DFT results

According to PBEsol on HSE06 geometries, S on N's site next to Zr on Al's site in wurtzite AlN (space group P63mc) (charge +1, spin 1/2, about Cs symmetry, nucleus: N with 4 Al at 1.96 to 1.98 Å and 1 Zr at 2.42 Å, 2.42 Å from the atom with the most spin) has an isotropic ¹⁴N hyperfine coupling a of -1.04 MHz, an axial ¹⁴N hyperfine coupling b (A∥ = a + 2b) of 1.12 MHz, a quadrupole coupling eQVzz/h of ¹⁴N of -0.37 MHz and a net spin on the atom (in its Voronoi cell) of 0.034 electrons.